Ge (Fd-3m) substitutionally doped with 1.4×10²¹ cm⁻³ Sn (3.12 at.%), periodic array of neutral dopants, at the undoped r2SCAN lattice, no spin-orbit coupling, conduction band edge taken at L
functional: LAK on r2SCAN geometries
remark: not checked against measurements
number of free carriers each dopant contributes to the host bands: 0.00